Calculated properties

Formula	Symmetry	Case	Theory	Remark	Result
titanium trialuminide	I4/mmm, #139	off-center O on the Al site, Al on 2b sites, Al3Ti prototype (D0_22)	r²SCAN	-	defect relaxation volume (256-site supercell) 2.3 Å3; d_min(defect–Al) 1.86 Å; Δr(O), displacement of the defect atom from the site centre 1.24 Å
HfO2 in the centrosymmetric orthorhombic Pbcn structure with yttrium and titanium substituting for 6.25% and 3.12% of the cations, respectively, and charge-balancing vacancies at 1.56% of the oxygen positions	-	cell and ions relaxed to zero stress, single Hf29Y2TiO63 SQS cell	PBEsol	not checked against measurements	energy relative to the polar o-phase (Pca2_1) 77.0 meV per formula unit
the gas-phase ligand exchange Rh(CH2CHCH2)3 + AlH3 → RhH(CH2CHCH2)2 + AlH2(CH2CHCH2)	-	-	PBE0-D3(BJ)//ωB97X-D3(BJ)	not checked against measurements; one step's saddle wasn't found in DFT	TS enthalpy at 298 K relative to separated reactants (singlet pathway, step 1 of 2) -19.9 kJ mol⁻¹
AlCl3 on β-Si3N4(0001) with 6.0 F and 6.0 NH per nm²	-	0.67 intact molecules per nm²	HSE06-D3//r²SCAN+rVV10	not checked against measurements; counts from the monomer, though the vapour can be largely dimers	binding energy to the surface (negative if bound) -1.14 eV